Within RPBE//r²SCAN+rVV10, the ligand transfer O* + COCl2 → O-COCl* + Cl*, which hands Cl to a top Al atom (originally bonded to 3 O) on bare α-Al2O3(0001) (1.37 nm² cell) (remark: not checked against measurements; includes a rearrangement of the surface) is found to have a reaction energy (from the separated reactants to the product) of -1.91 eV.
Within PW6B95-D3(BJ)//ωB97X-D3(BJ), an intermediate of the gas-phase ligand exchange Ru(acac)2(CO)2 + Al(CH3)2Cl → Ru(acac)Cl(CO)2 + Al(acac)(CH3)2 (singlet, with both the old and the new bonds; acac: acetylacetonate) (remark: not checked against measurements) is found to have an enthalpy at 298 K relative to the separated reactants of -94.2 kJ/mol.